Calculated properties

Formula; Case; Method; Remark; Result
reaction Ru(acac)* → Ru* + acac* on Ru(0001); acac: acetylacetonate; optB88-vdW//rev-vdW-DF2; this method puts whole depositions too far uphill; surface reaction energy ΔE, each adsorbate in its own cell -0.07 eV
amorphous SiO2 with 4.1 OH per nm²; "reaction O-[C3H9Si]* + Hf(MeCp)2Me(OMe) → O-Hf(MeCp)2(OMe)* + [C3H9Si]Me (Hf(MeCp)2Me(OMe) = methoxo(methyl)bis(methylcyclopentadienyl)hafnium) at a full inhibitor layer of (dimethylamino)trimethylsilane (bound by SiMe3(NMe2) + H* → SiC3H9* + C2H7N; 2.8 per nm²), less one molecule per cell,, 1.45 nm² cell"; optB88-vdW//r2SCAN+rVV10; "not checked against measurements; a spectator ligand has slipped on or left its metal; one patch of a glass that a learned potential made; the slab has a lower form"; reaction energy from the separated reactants to the adsorbed products 0.16 eV
slab of Si(111) whose top-layer atoms are each capped with one H; etch step (*Si)GeCl3 → *SiCl + GeCl2(g) (GeCl2 leaving), 1.15 nm² cell; HSE06-D3(BJ)//r2SCAN+rVV10 with a ωB97M-V cluster correction; not checked against measurements; reaction energy (to the adsorbed products, before desorption) 0.29 eV
surface decomposition of SiHCl3* to SiHCl2* + Cl* on the Si termination of TiSi2(111) in the C54 phase; -; RPBE//rev-vdW-DF2; "not checked against measurements; an adsorbed state has a lower form, perhaps behind a barrier; a pose with a barely broken bond is lower"; surface reaction energy ΔE, each adsorbate in its own cell -0.12 eV